{"compound": "SnGe4C7", "space_group": "P3m1", "method": "HSE", "computed band gap [eV]": 0.00}
{"compound": "HgBiOSe", "space_group": "C2", "method": "GGA-PBEsol", "transverse speed of sound in a polycrystal [km/s]": 1.417, "elastic Debye temperature [K]": 167.9}
{"compound": "Ce6Ga2ON", "space_group": "Fm-3m", "method": "MS-PBEl", "remark": "doubtful: it includes the strain energy of another functional's geometry", "energy of mixing from Ce3GaN and Ce3GaO in the Pm-3m structure [meV/atom]": -11.18}
{"compound": "TiRh2In", "space_group": "P4/mmm", "method": "HSEsol", "remark": "without LO-TO splitting", "highest zone-center phonon frequency [cm-1]": 288}
{"compound": "Ti4Fe", "space_group": "I4/m", "system": "6 GPa", "method": "r²SCAN", "lattice constant a [Å]": 7.046, "lattice constant c [Å]": 2.963, "density [g/cm³]": 5.585, "mean distance to the nearest neighbour [Å]": 2.524, "shortest distance from Ti to its first shell of neighbours [Å]": 2.524, "longest distance from Ti to its first shell of neighbours [Å]": 2.963}
{"compound": "HgCd4STe4", "space_group": "R3m", "system": "on the lattice of HgZn4STe4", "method": "HSEsol", "computed band gap [eV]": 0.71}
{"compound": "Sr2LaTaO6", "space_group": "R-3", "method": "MACE-MPA-0 (machine-learned potential)", "remark": "without LO-TO splitting", "highest zone-center phonon frequency [cm-1]": 729}
{"compound": "ordered Cd0.8Mg0.2S", "space_group": "I-4m2", "method": "r²SCAN", "remark": "without LO-TO splitting", "highest zone-center phonon frequency [cm-1]": 362}